Computed values

When MoO(NH)Cl3* dissociation to MoO(NH)Cl2* and Cl* on the Mo/N termination of β-Mo2N(001) is calculated with harmonic transition-state theory on rev-vdW-DF2 (remark: this method missed its lab check on barriers), the log10 of the forward rate constant in s⁻¹ (200 °C) is 11.9, the log10 of the forward rate constant in s⁻¹ (300 °C) is 12.1, the log10 of the forward rate constant in s⁻¹ (400 °C) is 12.2 and the log10 of the backward rate constant in s⁻¹ (300 °C, per site at unit coverages) is 3.5.

When atomic H adsorbed on Ru(10-15) precovered with 2.4 (EtCp) per nm² (1.69 nm² cell) is calculated with r²SCAN+rVV10//rev-vdW-DF2 (remark: the same calculation in rev-vdW-DF2 missed its lab check on clean surfaces; the clean surface's cell may differ in width), the change in adsorption energy from the clean surface (positive if weaker) is 0.14 eV.